DFT results

compound, symmetry, system, method, remark, substitution energy E_sub [eV]
BeHg₃S₄, #121, "Bi substituting for Hg (site 1 of 2), 1 out of 24", rev-vdW-DF2, doubtful: it includes the strain energy of another functional's geometry, 0.6
La5Au, P4/mmm, "Ca substituting for La (next to 12 La), 1 in 20", SevenNet-0 (machine-learned potential), -, 0.3
ordered RbAgSe₀.₅Te₀.₅, #187, "Pt substituting for Ag (next to 3 Te), 1 out of 8", r²SCAN, -, 0.5
SeTeZr, #8, "As substituting for Te (site 1 of 4), 1 out of 12", DFT-LDA, doubtful: it includes the strain energy of another functional's geometry, 0.9
La₂STe₂, #36, "Bi substituting for Te (10-fold site), 1 out of 12", r²SCAN, -, 2.3
CNb₂Se₂, -, "N substituting for C in a sheet, 1 out of 9", r²SCAN, -, -0.9
BPd₂, #58, "Ga substituting for Pd, 1 out of 16", r²SCAN, -, 1.5
O₅PdTe₂, #15, "Se substituting for Te, 1 out of 8", vdW-DF3-opt1, doubtful: it includes the strain energy of another functional's geometry, 0.5
Al₂Co, #123, "Si substituting for Al, 1 out of 16", HSE, -, 0.3
CoMg₂RuSb₂, #15, "Fe substituting for Co, 1 out of 4", PET-OMat-S (machine-learned potential), -, 0.3
CdTe₃Zn₂, #20, "B substituting for Zn (site 2 of 2), 1 out of 8", r2SCAN+D3(BJ), -, 3.7
Al₂C₄Ta₅Zr, #164, "Nb substituting for Ta (site 3 of 3), 1 out of 20", r²SCAN, -, 0.1
chalcopyrite CdGeP2, I-42d, "S substituting for P, 1 in 16", GGA-PBEsol, -, 0.1
La3RhIn3Si2, P31m, "Sn substituting for In, 1 in 9", PET-OMat-S (machine-learned potential), -, 0.0
Cu₃NbS₂Te₂, #35, "Se substituting for S, 1 out of 8", SevenNet-0 (machine-learned potential), -, 0.1
Cd₅S₆Zn, #157, "N substituting for S (site 1 of 3), 1 out of 18", GGA-PBEsol, -, 3.6
Ge₂Rh₂U, #67, "As substituting for Ge (5-fold site), 1 out of 12", DFT-LDA, not the ground state; doubtful: it includes the strain energy of another functional's geometry, -0.3
BCoLaN, #129, "C substituting for B, 1 out of 8", AM05, doubtful: it includes the strain energy of another functional's geometry, 0.9
AuIn₂La₃MgPt₂, #38, "Hg substituting for In, 1 out of 8", rMS-RPBEl, doubtful: it includes the strain energy of another functional's geometry, 0.1
C₆NbTi₅, #10, "N substituting for C (site 2 of 4), 1 out of 24", GGA-PBEsol, -, -2.2
Hf2Ta3Nb3C8, C2/m, "Ti substituting for Hf, 1 in 4", SevenNet-l3i5 (machine-learned potential), -, 0.2
Ag₂MgSe₄Te, #74, "In substituting for Mg, 1 out of 4", HSE, -, 1.2
In₂O₈SnTe, #65, "Bi substituting for Sn, 1 out of 4", r2SCAN+rVV10, -, 2.9
open-framework elemental silicon (Si24), #63, "substitutional Cl (site 1 of 3), 1 out of 60", SevenNet-0 (machine-learned potential), -, -0.3